Simulation summary

We ran r2SCAN on the H–Ba complex (H<sub>i</sub>–Ba<sub>Hf</sub>) in monoclinic HfO<sub>2</sub> (charge -1, C1 symmetry, local vibrational mode: the 2nd highest of 2, a bend or wag of H across its bond to O) and found that its harmonic wavenumber is 947 cm⁻¹ and its ¹⁸O-labelled mode wavenumber in the harmonic approximation (label replacing one ¹⁶O at 0.97 Å from the H of the defect) is 944 cm⁻¹.
We ran PBEsol on the band of the Si-O stretch of OH bonded to Si (mixed with the motion of the slab's own bonds; the lower in wavenumber of 2 such; 2 modes per cell) at the reacting site before the step O-H* + O-HfCl3* → (O)2HfCl2* + HCl (earlier: HfCl4 binds at O-H and loses Cl as HCl) on amorphous SiO2 with 4.1 OH per nm² (1.5 nm² cell) (remark: such values missed their lab check in r2SCAN+rVV10; one small patch, and a learned potential made the glass) and found that its intensity-weighted mean harmonic frequency is 961 cm⁻¹.